Simulation summary

When the band of the Si-O stretch of OH bonded to Si (mixed with the bend of OH bonded to Si; motion of the slab's own bonds; the lower in wavenumber of 2 such; 2 modes per cell) at the reacting site after the step O-H* + MoOCl4 → O-MoOCl3* + HCl on alpha-cristobalite SiO₂ (101) surface carrying 4.9 × 10¹⁴ single silanols/cm² (supercell cross-section 1.6 nm²) is calculated with r²SCAN+rVV10 (remark: the product may have lower forms), the average length of the bonds undergoing the stretching vibration is 1.632 Å and the Cartesian interatomic force constant along the bond is 25.7 eV/Å².

When the band of the Si-Si stretch of SiH2 bonded to two Si (mixed with the Si-Si stretch of SiH3 bonded to Si; one mode per cell) at the reacting site after the step Si2H6(g) → Si2H5* + H* (at the two atoms of one dimer (bare Si and bare Si)) on clean (001) surface of Si₀.₅Ge₀.₅, 2×1-reconstructed (supercell cross-section 2.5 nm²) is calculated with GGA-PBEsol (remark: the product may have lower forms), the average length of the bonds undergoing the stretching vibration is 2.340 Å.

When the band of the Al-O stretch of OH bonded to two Al (mixed with the Al-O stretch of OH bonded to two Al and Ru; one mode per cell) at the reacting site after the step O-H* + Ru(EtCp)2 → O-Ru(EtCp)* + EtCpH on hydroxylated (0001) surface of α-Al₂O₃ at a bridging OH coverage of 15.3 nm⁻² (supercell cross-section 1.4 nm²) is calculated with GGA-PBEsol (remark: the product may have lower forms), the average length of the bonds undergoing the stretching vibration is 1.835 Å.

When the band of the O-H stretch of weakly hydrogen-bonded OH bonded to two Hf (the lower in wavenumber of 2 such; one mode per cell) at the reacting site after the step O-H* + (O)2HfCl2* → (O)3HfCl* + HCl (earlier: HfCl4 binds at O-H and loses Cl as HCl, then the grafted group loses Cl as HCl to another O-H; one surface proton had also moved) on hydroxylated m-HfO₂(001) (7.6 μ-OH per nm²) (supercell cross-section 1.1 nm²) is calculated with rev-vdW-DF2 (remark: the product may have lower forms), the average length of the bonds undergoing the stretching vibration is 0.981 Å.

When the band of the symmetric N-C stretch of CH3 bonded to N (one mode per cell) at the reacting site after the step SiMe3(NMe2) → SiMe3* + NMe2* on W(110), with half a layer of O in threefold hollows (2×1) (1.1 nm² cell) is calculated with GGA-PBEsol (remark: the product may have lower forms), the average length of the bonds undergoing the stretching vibration is 1.465 Å.

We ran r²SCAN+rVV10 on the band of the less bonded N-H stretch of hydrogen-bonded NH2 bonded to Hf and Si (one mode per cell) at the reacting site after the step N-H* + HfI4 → N-HfI3* + HI on β-Si₃N₄(0001) surface terminated with 6.0 NH₂ and 6.0 NH per nm² (supercell cross-section 1.5 nm²) (remark: the product may have lower forms) and found that its average length of the bonds undergoing the stretching vibration is 1.022 Å, its Cartesian interatomic force constant along the bond is 38.1 eV/Å² and its dHB(H···I) is 2.76 Å.

We ran rev-vdW-DF2 on the band of the symmetric Mo-N stretch of NH bonded to C and two Mo (mixed with the skeletal bend at C bonded to two C, Mo and N; one mode per cell) at the reacting site after the step aniline → NHPh* + H* (aniline dissociates at a bond to H) on Mo(110) with no preadsorbed species (supercell cross-section 1.1 nm²) (remark: the product may have lower forms) and found that its average length of the bonds undergoing the stretching vibration is 2.231 Å.